Crystal; Symmetry; System; Theory; Remark; Isotropic ²⁹Si hyperfine coupling a [MHz]; Axial ²⁹Si hyperfine coupling b (A∥ = a + 2b) [MHz]
4H-silicon carbide; P63mc; defect pair of a gallium-on-silicon substitution and a magnesium-on-silicon substitution (GaSi–MgSi), 4H polytype, charge -1, spin 1, on the hexagonal site of Si and the quasi-cubic site of Si, about C1 symmetry, nucleus: Si with 4 C at 1.81 to 1.89 Å, 1.81 Å from the atom with the most spin; r²SCAN on HSE06 geometries; "the ground state is unsure; the isotropic part lacks core polarization"; 15.3; -0.39